Computed values

Ru [P63/mmc], cleavage through a sheet of Ga on Ru sites in the (0001) plane, 3.95 Ga per nm² or 1 per 4 primitive cells of the plane, neutral cell, cut between atomic planes 2.13 Å apart
functional: RPBE on rescaled r²SCAN geometries
remark: the same calculation in r2SCAN missed its lab check; may be of another magnetic state
change in relaxed work of separation per Ga atom (bulk-to-surface segregation energy, negative if embrittling): -1.28 eV
relative shift of the relaxed separation work from the pure-crystal value: -16.3 %